hexagonal Pt<sub>3</sub>SrB<sub>2</sub> (P6/mmm) by r²SCAN => ρ 13.27 g/cm3, cohesive energy 5.75 eV/atom, Fermi-level density of states 0.271 per eV per atom
orthorhombic SrRa<sub>2</sub>I<sub>6</sub> (Immm) by r²SCAN => magnetic moment 0.00 Bohr magnetons per atom
monoclinic Zn<sub>3</sub>Ni<sub>2</sub>Y<sub>4</sub> (P2/m) by r²SCAN, for the best-conducting or the mean polarisation => energy of the lowest-lying plasmon mode for the most conducting or the mean polarization 13.20 eV
SrTe3 (Pm-3n) by r²SCAN+rVV10 => ΔE<sub>f</sub> -0.74 eV/atom